DFT results

thiourea (thiocarbamide) phase VI (pressure: 4 GPa) was studied in HLE17, where its theoretical energy gap equals 3.41 eV.
Within HSE06+D3(BJ), GeSeTe (Immm) (at 1.5 GPa) is found to have a theoretical energy gap of 0.00 eV.
tetragonal GeInLiSe4 (I-4) was studied in GAM, where its theoretical energy gap equals 1.52 eV.
Within r²SCAN+D3(BJ)-ATM, C2MgN2Se2 (P21/c) is found to have a theoretical energy gap of 3.35 eV.
Within DFT-PBEsol, orthorhombic Bi2La (Cmce) is found to have a theoretical energy gap of 0.00 eV.
La2ZnSb4 (P-4m2) was studied in hybrid DFT (HSE06), where its theoretical energy gap equals 0.00 eV.
Within HLE17, monoclinic O6SnV2 (C2/c) is found to have a theoretical energy gap of 0.39 eV.
orthorhombic BaHf2O6Pb (Pmm2) was studied in hybrid DFT (HSE06), where its theoretical energy gap equals 4.88 eV.